Compound	System	Method	Remark	Result
diffusion of Pt along the Ru(0001)–TiN(111) coincidence boundary, TiN being Ti-terminated	16:13 coincidence cell, rotation angle 13.9°, TiN strained by 0.3% and 0.3%	DFT-PBEsol	the same calculation in r2SCAN missed its lab check; an idealized interface	excess energy of Pt on a substitutional site over the most favorable Pt configuration there 0.00 eV; excess energy of the Pt_Ru–V_Ru defect complex over the most favorable Pt state there 1.74 eV
Pt diffusion along the coincidence interface of Rh(111) with Al-terminated α-Al2O3(0001)	matched at 3:1 surface cells, rotated by 30°, Al2O3 strained by -2.2% and -2.2%	DFT-PBEsol	the same calculation in r2SCAN missed its lab check; an idealized interface; the cell's two interfaces act on each other across the thin layer	excess energy of Pt on a substitutional site over the most favorable Pt configuration there 0.00 eV; excess energy of the Pt_Rh–V_Rh defect complex over the most favorable Pt state there 1.02 eV
Pt diffusion in bulk fcc Rh	-	RPBE	the same calculation in r2SCAN missed its lab check	excess energy of Pt on a substitutional site over the most favorable Pt configuration there 0.00 eV; excess energy of the Pt_Rh–V_Rh defect complex over the most favorable Pt state there 1.59 eV